Simulation summary

| Formula | Space group | System | Theory | Remark | Result |
|---|---|---|---|---|---|
| otherwise bare Si(001)-2×1 surface with a full top layer of Ge atoms | - | reaction Ge2H6(g) → GeH3* + GeH3* (dissociative adsorption; the two halves go to facing atoms of two dimer rows) at whichever two nearby dimer atoms give the lowest path (bare Ge and bare Ge), slab model with a 2.36 nm² lateral cell | r2SCAN+rVV10 | not checked against measurements | ΔE_ads before reaction (negative if bound) -0.63 eV; ΔE_rxn from the separated reactants to the product -1.50 eV; reaction energy relative to the separated reactants, product at the best site found -2.01 eV |
| gaseous AlH(PH3) | - | name: hydrido(phosphine)aluminium | binary-encounter-Bethe (BEB) theory on Hartree-Fock orbitals with an ωB97M-V threshold | not checked against measurements | Maxwellian EII rate coefficient at kT_e = 2 eV 1.4e-15 m³/s; Maxwellian EII rate coefficient at kT_e = 3 eV 6.8e-15 m³/s; Maxwellian EII rate coefficient at kT_e = 5 eV 2.8e-14 m³/s; Maxwellian EII rate coefficient at kT_e = 10 eV 1e-13 m³/s |
| COS adsorbate on the (101) surface of α-cristobalite SiO2 bearing 2.4 Me3SiO– and 2.4 OH groups per nm² | - | associative (non-dissociative) adsorption at 0.61 nm⁻² | r2SCAN+rVV10 | one of several forms of this termination; at best metastable, as a reacted form is lower in r2SCAN+rVV10 | adsorbate net charge from Bader analysis 0.01 e; vacuum level shift upon adsorption 0.12 eV |
| H_i in amorphous InGaZnO4 with a low mass density of 5.53 g/cm³ | - | average over sites | hybrid DFT (HSE06) | a learned potential made the glass; not checked against measurements; some of its traps are shallow in r2SCAN, and may ionise in a larger cell | energy difference at charge -1 (hydroxyl next to two trapped electrons minus hydride) -0.49 eV |
| gas-phase dissociation MoO2Cl(OMe)⁺ → MoO2(OMe) + Cl⁺ | - | - | ωB97M-V//ωB97X-D3(BJ) | not checked against measurements | 0 K dissociation energy 6.44 eV |
| polar o-Hf0.5Zr0.5O2 with 3.12% of the cations replaced by Sr and 1.56% of the O sites left vacant as compensation | - | σ = 0, Zr16Hf15SrO63 SQS (one configuration), monodomain, direction 1 = longest axis, direction 3 = +P defined from the fluorite structure | hybrid DFT (HSE06) | not checked against measurements | e33 piezoelectric coefficient -1.27 C/m2; e31 piezoelectric coefficient -1.76 C/m2; e32 piezoelectric coefficient -1.63 C/m2; e15 piezoelectric coefficient -0.32 C/m2; e24 piezoelectric coefficient 0.51 C/m2 |
| gas-phase reaction Si(allyl)Cl3 → SiCl3 + allyl | - | - | CCSD(T)//PBE0-D3(BJ) | not checked against measurements; the program warned about an electronic state | BDE_298 326.9 kJ mol⁻¹ |
| CH3CH on the (110) surface of tungsten | - | - | rev-vdW-DF2 | - | q_ads (Bader) -0.80 e; work function change upon adsorption at one adsorbate per 1.14 nm² -0.44 eV; ω_max of the adsorbate (harmonic) 3009 cm⁻¹ |
| cubic BN | F-43m | Y-for-B substitution (YB), neutral point defects, number density 1·10²⁰ cm⁻³ | r2SCAN + T-matrix and Boltzmann transport | this method missed its lab check | average defect scattering rate of 3 THz phonons from mass contrast alone 1.2 ns⁻¹; average defect scattering rate of 4 THz phonons from mass contrast alone 5.2 ns⁻¹; average defect scattering rate of 6 THz phonons from mass contrast alone 97 ns⁻¹; average defect scattering rate of 8 THz phonons from mass contrast alone 600 ns⁻¹; average defect scattering rate of 12 THz phonons from mass contrast alone 83 ns⁻¹; average defect scattering rate of 16 THz phonons from mass contrast alone 60 ns⁻¹ |
| β-Si3N4(0001) with 6.0 F and 6.0 NH per nm² | - | O atom (in C4H12HfO4; bonded to C and Hf, and to Si of the surface) of reacted Hf(OMe)4 (turned into C4H12FHfO4 (with F from the slab, on Si)), areal coverage of 0.67 per square nanometer | HSE06 ΔSCF on r2SCAN+rVV10 geometries | not checked against measurements; other products may be lower | O 1s CLS vs. the central O of C–O–Hf in gaseous Hf(OMe)4 1.39 eV |
| clean Mo(110) | - | surface Mo atom (bonded to 10 Mo, and to O of the adsorbate; 0.1 Å above the adsorbate-free surface's top heavy atom; one of 2 alike) beside the adsorbed product of the step OMe* → O* + CH3* (earlier: OMe is adsorbed alone), areal coverage of 0.89 per square nanometer | RPBE ΔSCF on r2SCAN+rVV10 geometries | the product may have lower forms | Mo 3d5/2 binding energy (referenced to the Fermi level, calibrated to one measured line) 227.99 eV; ΔBE(Mo 3d5/2) vs. the substrate peak 0.10 eV |
| isolated neutral Rb–Hf diatomic system | - | lowest electronic state found, interaction energy divided by the bare nuclear Coulomb repulsion | scalar-relativistic r2SCAN | not checked against measurements | screening function χ at an internuclear separation of 0.35 Å 0.0827; screening function χ at an internuclear separation of 0.4 Å 0.0646; screening function χ at an internuclear separation of 0.45 Å 0.0513; screening function χ at an internuclear separation of 0.5 Å 0.0409; screening function χ at an internuclear separation of 0.6 Å 0.0257; screening function χ at an internuclear separation of 0.7 Å 0.0168 |
| silicon-doped wurtzite AlN (6.25% of the cation sites) with 2.08% compensating cation vacancies | - | (0001) epitaxial film, -3% biaxial strain, alloy modeled by one Al44Si3N48 SQS | r2SCAN+rVV10 | not checked against measurements | ε⊥(0) relative to c at fixed strain 7.54; static dielectric constant parallel to c at constant strain, ε∥^S 8.83 |
| Ru(0001) with O adatoms occupying 25% of the hcp hollow sites in a (2×2) array | - | reaction aniline → NHPh* + H* (by N-H scission, with the H going to the surface's O), 1.01 nm² of surface per supercell | r2SCAN+rVV10 | - | d(H–O) of the new bond in the product 0.96 Å |
| C on Te's site in free-standing monolayer 2H-MoTe2 | - | - | rev-vdW-DF2 | such values missed their lab check | transition level ε(0/1−) measured from the VBM 0.93 eV; transition level ε(0/1−) measured down from the CBM 0.18 eV; charge-state transition energy E(0/-1) on the absolute vacuum scale -4.15 eV; transition level ε(1−/2−) measured from the VBM 1.53 eV; transition level ε(1−/2−) measured down from the CBM -0.43 eV; charge-state transition energy E(-1/-2) on the absolute vacuum scale -3.55 eV |
| amorphous oxide with a metal composition of In:Ga:Zn = 3:1:1 | - | Ga atom (with a share of the trapped electrons; neighbours O at 1.85, 1.85, 1.89 and 1.91 Å; nearest metal In at 2.95 Å; 2.2 Å from the defect) at an O vacancy (charge 0; the missing O was bonded to 3 In and 1 Ga; nearest metals In at 2.1 Å, In at 2.1 Å, Ga at 2.2 Å, In at 2.4 Å and In at 2.6 Å) | DFT (r2SCAN) | a learned potential made the glass; it may ionize in a larger cell | defect-induced increase in the s-electron population of the atom's sphere 0.04 |